Compound & Symmetry & System & Theory & Remark & Result \\
\hline
cubic CrFeRhGe & No. 216 & - & r²SCAN & - & electronic DOS in a window of about ±0.2 eV centered on the Fermi energy 0.698 states/eV per atom; avg. Fermi velocity v_F 1.935 10⁵ m/s; spin polarisation of the electronic states near the Fermi level 82.70 %; highest spin magnetic moment among all atomic sites 2.296 μB \\
trigonal Ti3Ru2Cu & No. 164 & - & GGA-PBEsol & - & electronic DOS in a window of about ±0.2 eV centered on the Fermi energy 0.596 states/eV per atom \\
tetragonal YMnC & No. 131 & - & GGA-PBEsol & not the ground state & electronic DOS in a window of about ±0.2 eV centered on the Fermi energy 0.815 states/eV per atom; spin polarisation of the electronic states near the Fermi level -24.62 %; Hill-averaged shear modulus G_H 69.46 GPa; isotropic Young's modulus in the Voigt–Reuss–Hill (VRH) scheme 172.4 GPa; elastic constant C11 322.2 GPa; elastic constant C12 33.76 GPa \\
tetragonal Zr3Co2Cu & No. 123 & ε_biax = +1% in the (001) plane, all other strains zero & r²SCAN & - & electronic DOS in a window of about ±0.2 eV centered on the Fermi energy 0.924 states/eV per atom; ΔE vs. the undeformed cell 3.024 meV atom⁻¹; mean in-plane stress (negative in compression) 3.207 GPa \\
face-centered tetragonal indium & - & +1% axial strain in the [001] direction & r²SCAN & - & electronic DOS in a window of about ±0.2 eV centered on the Fermi energy 0.393 states/eV per atom; avg. Fermi velocity v_F 16.58 10⁵ m/s \\
LaOs2Zn2C & P4/mmm & - & BLYP & - & electronic DOS in a window of about ±0.2 eV centered on the Fermi energy 0.545 states/eV per atom \\
trigonal TaNbVN3 & No. 156 & - & HSE06 & - & electronic DOS in a window of about ±0.2 eV centered on the Fermi energy 0.028 states/eV per atom \\
tetragonal Nb5Mo3 & No. 123 & 15 GPa & r²SCAN & doubtful: the k-mesh, or the interpolation on it, may be too coarse & electronic DOS in a window of about ±0.2 eV centered on the Fermi energy 0.701 states/eV per atom \\